Simulation summary

- LaRh2Ge2 in I4/mmm, r2SCAN structure: PBEsol + Boltzmann transport with a constant mean free path (remark: the same calculation in r2SCAN missed its lab check; a component's sign depends on the scattering that is assumed; so anisotropic that a polycrystal's value can lie far from the mean) ordinary RH at 295 K (H ∥ a, low-field limit, negative if electron-like) 3.00 ×10⁻¹⁰ m³/C, ordinary Hall coefficient R0 in the low-field limit (T = 295 K, H ∥ c, negative for electrons) -5.20 ×10⁻¹⁰ m³/C, ordinary Hall coefficient R0 in the weak-field limit at 295 K, averaged over directions (negative for electron-like carriers) 0.266 ×10⁻¹⁰ m³/C
- MoNiP8 in P-31c, r2SCAN structure: HSE06 + Boltzmann transport with a constant relaxation time (remark: the same calculation in r2SCAN missed its lab check on Hall coefficients for a constant mean free path; its Fermi surface is small, so slight doping could change this greatly; this method found a gap on its coarse mesh, which may be false; the mean Hall coefficient's sign depends on the scattering that is assumed) ordinary RH at 295 K (H ∥ a, low-field limit, negative if electron-like) -11.7 ×10⁻¹⁰ m³/C, ordinary Hall coefficient R0 in the low-field limit (T = 295 K, H ∥ c, negative for electrons) 85.0 ×10⁻¹⁰ m³/C, ordinary Hall coefficient R0 in the weak-field limit at 295 K, averaged over directions (negative for electron-like carriers) 20.5 ×10⁻¹⁰ m³/C
- LaRuGe3 in I4mm, r2SCAN lattice parameters and atomic positions: HSE06 + Boltzmann transport with a constant mean free path (remark: the same calculation in r2SCAN missed its lab check) ordinary RH at 295 K (H ∥ a, low-field limit, negative if electron-like) 0.223 ×10⁻¹⁰ m³/C, ordinary Hall coefficient R0 in the low-field limit (T = 295 K, H ∥ c, negative for electrons) 2.00 ×10⁻¹⁰ m³/C, ordinary Hall coefficient R0 in the weak-field limit at 295 K, averaged over directions (negative for electron-like carriers) 0.817 ×10⁻¹⁰ m³/C
- Y5Si3H in P63/mcm, r2SCAN structure: HSE06 + Boltzmann transport with a constant mean free path (remark: the same calculation in r2SCAN missed its lab check; a lower, magnetic state may exist; the mean Hall coefficient's sign depends on the scattering that is assumed; so anisotropic that a polycrystal's value can lie far from the mean) ordinary RH at 295 K (H ∥ a, low-field limit, negative if electron-like) -10.3 ×10⁻¹⁰ m³/C, ordinary Hall coefficient R0 in the low-field limit (T = 295 K, H ∥ c, negative for electrons) 34.8 ×10⁻¹⁰ m³/C, ordinary Hall coefficient R0 in the weak-field limit at 295 K, averaged over directions (negative for electron-like carriers) 4.70 ×10⁻¹⁰ m³/C
- P-Ti3AlC, r2SCAN lattice parameters and atomic positions: HSE06 + Boltzmann transport with a constant mean free path (remark: the same calculation in r2SCAN missed its lab check; the lattice has imaginary phonons at 295 K in one or more functionals) ordinary RH at 295 K (low-field limit, negative if electron-like) 2.40 ×10⁻¹⁰ m³/C
- IrGe4 in P3121, r2SCAN structure: r2SCAN + SOC + Boltzmann transport with a constant mean free path (remark: the same calculation in r2SCAN missed its lab check; so anisotropic that a polycrystal's value can lie far from the mean) ordinary RH at 295 K (H ∥ a, low-field limit, negative if electron-like) 5.61 ×10⁻¹⁰ m³/C, ordinary Hall coefficient R0 in the low-field limit (T = 295 K, H ∥ c, negative for electrons) 46.9 ×10⁻¹⁰ m³/C, ordinary Hall coefficient R0 in the weak-field limit at 295 K, averaged over directions (negative for electron-like carriers) 19.4 ×10⁻¹⁰ m³/C
- HfNiGe in Pnma, r2SCAN structure, axes b < a < c: LAK + Boltzmann transport with a constant mean free path (remark: the same calculation in r2SCAN missed its lab check; so anisotropic that a polycrystal's value can lie far from the mean) ordinary RH at 295 K (H ∥ a, low-field limit, negative if electron-like) -182 ×10⁻¹⁰ m³/C, ordinary RH (B ∥ b, B → 0, 295 K) 17.7 ×10⁻¹⁰ m³/C, ordinary Hall coefficient R0 in the low-field limit (T = 295 K, H ∥ c, negative for electrons) 110 ×10⁻¹⁰ m³/C, ordinary Hall coefficient R0 in the weak-field limit at 295 K, averaged over directions (negative for electron-like carriers) -18.1 ×10⁻¹⁰ m³/C
- Pt5CdAs in P4/mmm, r2SCAN lattice parameters and atomic positions: HSE06 + Boltzmann transport with a constant relaxation time (remark: the same calculation in r2SCAN missed its lab check on Hall coefficients for a constant mean free path) ordinary RH at 295 K (H ∥ a, low-field limit, negative if electron-like) 2.29 ×10⁻¹⁰ m³/C, ordinary Hall coefficient R0 in the low-field limit (T = 295 K, H ∥ c, negative for electrons) 1.39 ×10⁻¹⁰ m³/C, ordinary Hall coefficient R0 in the weak-field limit at 295 K, averaged over directions (negative for electron-like carriers) 1.99 ×10⁻¹⁰ m³/C
- YCu4Al8 in I4/mmm, r2SCAN lattice parameters and atomic positions: PBEsol + Boltzmann transport with a constant mean free path (remark: the same calculation in r2SCAN missed its lab check; a component's sign depends on the scattering that is assumed) ordinary RH at 295 K (H ∥ a, low-field limit, negative if electron-like) 1.51 ×10⁻¹⁰ m³/C, ordinary Hall coefficient R0 in the low-field limit (T = 295 K, H ∥ c, negative for electrons) -2.08 ×10⁻¹⁰ m³/C, ordinary Hall coefficient R0 in the weak-field limit at 295 K, averaged over directions (negative for electron-like carriers) 0.316 ×10⁻¹⁰ m³/C
- LuAgSn in P-62m, r2SCAN lattice parameters and atomic positions: r2SCAN + SOC + Boltzmann transport with a constant relaxation time (remark: the same calculation in r2SCAN missed its lab check on Hall coefficients for a constant mean free path; so anisotropic that a polycrystal's value can lie far from the mean) ordinary RH at 295 K (H ∥ a, low-field limit, negative if electron-like) -24.0 ×10⁻¹⁰ m³/C, ordinary Hall coefficient R0 in the low-field limit (T = 295 K, H ∥ c, negative for electrons) 74.3 ×10⁻¹⁰ m³/C, ordinary Hall coefficient R0 in the weak-field limit at 295 K, averaged over directions (negative for electron-like carriers) 8.81 ×10⁻¹⁰ m³/C
- RhGe4 in P3121, r2SCAN lattice parameters and atomic positions: HSE06 + Boltzmann transport with a constant relaxation time (remark: the same calculation in r2SCAN missed its lab check on Hall coefficients for a constant mean free path; so anisotropic that a polycrystal's value can lie far from the mean) ordinary RH at 295 K (H ∥ a, low-field limit, negative if electron-like) 11.0 ×10⁻¹⁰ m³/C, ordinary Hall coefficient R0 in the low-field limit (T = 295 K, H ∥ c, negative for electrons) 24.0 ×10⁻¹⁰ m³/C, ordinary Hall coefficient R0 in the weak-field limit at 295 K, averaged over directions (negative for electron-like carriers) 15.4 ×10⁻¹⁰ m³/C
- LaGeI in P-3m1, r2SCAN structure: PBEsol + Boltzmann transport with a constant mean free path (remark: the same calculation in r2SCAN missed its lab check; without dispersion, so weakly bound layers or chains may lie too far apart; so anisotropic that a polycrystal's value can lie far from the mean; numerically unsure, as it hardly conducts in one direction) ordinary RH at 295 K (H ∥ a, low-field limit, negative if electron-like) -26.1 ×10⁻¹⁰ m³/C, ordinary Hall coefficient R0 in the low-field limit (T = 295 K, H ∥ c, negative for electrons) -16.2 ×10⁻¹⁰ m³/C, ordinary Hall coefficient R0 in the weak-field limit at 295 K, averaged over directions (negative for electron-like carriers) -22.8 ×10⁻¹⁰ m³/C